Computed values

We ran transition-state theory on rev-vdW-DF2//r2SCAN+rVV10 (no better than guessing on published processes) on the initial uptake of (1,3-cyclohexadiene)(p-cymene)ruthenium with no inhibitor on bare Pt(111) vs. a-SiO2 (4.1 OH/nm²) (precursor pressure at the surface 10 Pa) (remark: this method missed its lab check on sticking probabilities; first steps on ideal surfaces, not a film's selectivity; one patch of a glass that a learned potential made; the limits are for a further step that takes 1 s or no time; the slab has a lower form; this approach missed its lab check on selectivity; uptake on Pt(111) may be too high; uptake on SiO2 may be too low) and found that its lower limit of log10 of the uptake-rate ratio Pt(111)/SiO2 at 150 °C is 3.1, its lower limit of log10 of the uptake-rate ratio Pt(111)/SiO2 at 250 °C is 3.9, its lower limit of log10 of the uptake-rate ratio Pt(111)/SiO2 at 350 °C is 4.4, its upper limit of log10(R_Pt(111)/R_SiO2) for uptake at 150 °C is 9.8, its upper limit of log10(R_Pt(111)/R_SiO2) for uptake at 250 °C is 11.8 and its upper limit of log10(R_Pt(111)/R_SiO2) for uptake at 350 °C is 12.4.